Compound	System	Theory	Remark	Result
a-SiO2 with 4.1 OH/nm²	etch step (*O)SiF3 + HF(g) + NH3(g) → *OH + NH3(g) + SiF4(g) (HF breaking the last Si-O back bond, with NH3 as the proton's relay; once the site has reacted with 2 HF), initial bond lengths at one Si site: Si–F 1.57, 1.57, 1.57 Å, Si–O 1.59 Å, cell area 1.45 nm²	RPBE//r2SCAN+rVV10	not checked against measurements; a proton is already shared or passed in the adsorbed state; a structure isn't fully relaxed; one patch of a glass that a learned potential made; one site of one small amorphous model; the surface is metastable, as it has a lower form	co-adsorption energy of both molecules before reaction (negative if bound) -1.11 eV
β-Si3N4(0001) with NH2 and NH coverages of 6.0 and 6.0 nm⁻²	etch step (*N)2(*NH)Si(OH) + H2O(g) + H2O(g) → (*N)(*NH)Si(OH)2 + *NH + H2O(g) (H2O breaking the Si-N back bond (to *N), with a second H2O as the proton's relay), cell area 1.50 nm²	HSE06-D3(BJ)//r2SCAN+rVV10 with a CCSD(T) cluster correction	not checked against measurements	co-adsorption energy of both molecules before reaction (negative if bound) -0.96 eV; reaction energy (from the separated reactants to the separated products) 1.02 eV; reaction energy (from the separated reactants to the adsorbed products, before desorption) 0.71 eV